Calculated properties

When the reaction MoO2Br2* → MoO2Br* + Br* on Mo(110) precovered with 23.2 B per nm² (1.12 nm² cell) is calculated with harmonic transition-state theory on RPBE//rev-vdW-DF2 (remark: may be too fast, as any rise to the separated fragments isn't counted), the log10 of the reactive uptake coefficient per gas-surface collision at T = 300 °C is -11.6.